Simulation summary

r2SCAN predicts that KLaSe2 (P-3m1) has an E_form of -2.06 eV/atom. PBEsol+SOC gives LaYGaZn (F-43m) an E_form of -0.46 eV/atom. r2SCAN+SOC predicts that rhombohedral Ga₅N₂As₃ (#160) has an E_form of -0.17 eV/atom. PBEsol predicts that ZnIn2S2Se2 (P1) has an E_form of -0.60 eV/atom. r2SCAN predicts that hexagonal barium silver gold antimonide (Ba₂AgAuSb₂) (#187) has an E_form of -1.00 eV/atom. PBEsol gives cubic Zr₃GeO₈ (#215) an E_form of -3.09 eV/atom. rVV10 gives monoclinic Sb₃GaSe₂S₂Te₂ (#8) an E_form of -0.28 eV/atom. r2SCAN predicts that monoclinic AlB₃Sb₂As₂ (#8) has an E_form of 0.22 eV/atom. HSE06 predicts that monoclinic TaLaCaSrO₆ (#8) has an E_form of -3.17 eV/atom. r2SCAN gives orthorhombic indium gallium silicide (InGa₂Si) (#47) an E_form of 0.24 eV/atom. PBEsol gives tetragonal intermetallic MoRh₂Al (#123) an E_form of -0.63 eV/atom. PBEsol predicts that tetragonal copper mercury aluminum sulfide (CuHg₂AlS₄) (#82) has an E_form of -0.52 eV/atom. r2SCAN+D3(BJ) predicts that tetragonal ScSr₂O₃H (#107) (remark: doubtful: it includes the strain energy of another functional's geometry) has an E_form of -2.87 eV/atom. r2SCAN gives tetragonal intermetallic MnPt₇ (#139) an E_form of -0.28 eV/atom. r2SCAN predicts that monoclinic Ga₂HgSe₂Te₂ (#5) has an E_form of -0.48 eV/atom. r2SCAN gives trigonal titanium tin selenide (TiSnSe₄) (#164) (remark: doubtful: it includes the strain energy of another functional's geometry) an E_form of -0.83 eV/atom. LDA predicts that monoclinic lanthanum indium bismuth telluride (LaIn₂BiTe₄) (#10) (remark: doubtful: it includes the strain energy of another functional's geometry) has an E_form of -0.55 eV/atom. PBEsol predicts that tetragonal hafnium cobalt germanide (HfCoGe₂) (#129) has an E_form of -0.57 eV/atom. r2SCAN predicts that MgLaPdSi2 (I-4m2) has an E_form of -0.80 eV/atom. PBEsol predicts that tetragonal GaKSiS₄ (#82) has an E_form of -0.89 eV/atom. LDA predicts that rhombohedral intermetallic Sc₂Co₃Ga (#166) has an E_form of -0.48 eV/atom. HSE06 gives orthorhombic magnesium cadmium zinc sulfide (MgCdZnS₃) (#44) (remark: doubtful: it includes the strain energy of another functional's geometry) an E_form of -1.06 eV/atom. r2SCAN-L gives HfZrRh4 (F-43m) an E_form of -0.58 eV/atom. PBEsol gives Sc3OsRuAu (I4/mmm) an E_form of -0.63 eV/atom. LDA predicts that Mg4Sb2O (I4/mmm) has an E_form of -1.10 eV/atom. PBEsol predicts that Sn2In2Te5 (Cm) has an E_form of -0.23 eV/atom. r2SCAN+rVV10 gives Ba2AlBiO6 (Fm-3m) an E_form of -2.54 eV/atom. r2SCAN gives monoclinic Zn₅BeSSe₅ (#6) an E_form of -0.87 eV/atom. HSE06 gives tetragonal ordered Sc₀.₅Al₀.₅N (#129) (remark: doubtful: it includes the strain energy of another functional's geometry) an E_form of -1.65 eV/atom. SOGGA11 predicts that tetragonal Au₂LiSbS₄ (#82) has an E_form of -0.03 eV/atom. rSCAN predicts that tetragonal intermetallic Ta₂Ru₃IrAl₂ (#99) (remark: doubtful: it includes the strain energy of another functional's geometry) has an E_form of -0.72 eV/atom. r2SCAN gives B19 RhMo an E_form of -0.19 eV/atom.